{"formula": "AgZn3InS5", "sg": "P1", "case": "S vacancy, site 1a at 0.39 0.02 0.99, in the growth that favours it most", "xc": "r2SCAN with HSE06 band edges", "remark": "further charges may be stable", "formation energy with Fermi level in mid gap [eV]": 1.86}